Compound  Case  Functional  Remark  Energy of the W_Rh–V_Rh pair relative to the most stable W state there [eV]
W diffusion along the coincidence-site-lattice interface between Rh(111) and Ta-terminated WC-structured TaN(0001)  16:13 surface unit cells, twist angle 13.9°, in-plane strain in TaN of 1.5% and 1.5%  RPBE  the same calculation in r2SCAN missed its lab check; an idealized interface; metastable, as the host can rebuild around the defect  1.29